First-principles data

When MgAu3Al (Pmmm) is calculated with r2SCAN meta-GGA, the ε2 at 0.5 eV excluding the intraband (Drude) term is 69, the ε2 at 0.75 eV excluding the intraband (Drude) term is 56, the ε2 at 1 eV excluding the intraband (Drude) term is 47, the ε2 at 1.25 eV excluding the intraband (Drude) term is 31, the ε2 at 1.5 eV excluding the intraband (Drude) term is 20 and the ε2 at 2 eV excluding the intraband (Drude) term is 14.